Computed values

Q: What does HSE06 on r²SCAN geometries give for an O atom (bonded to 1 In and 2 Ga; 3.50 Å from the defect) at an O vacancy holding two H (charge 0; as two H on metals; the missing O was bonded to 2 In and 1 Zn; nearest metals In at 2.0 Å, In at 2.1 Å, Zn at 2.2 Å, Ga at 2.9 Å and Zn at 3.3 Å) in a-InGaZnO4 model prepared by cooling at 3 K/ps (remark: such values missed their lab check; a learned potential made the glass)?
A: The ¹⁷O C_Q is 5.31 MHz.